First-principles data

Task: estimate the r2SCAN result for YRh2Zn in P4/mmm.
Answer: formation energy -0.68 eV per atom

Task: estimate the r2SCAN result for tetragonal MgZrTi2C in P4/mmm.
Answer: formation energy -0.37 eV per atom

Q: What does r2SCAN give for tetragonal ScHfZr4Si4 in P4/m?
A: The formation energy is -0.89 eV per atom.

Task: estimate the r2SCAN result for rhombohedral RaF4 in R-3m.
Answer: formation energy -2.48 eV per atom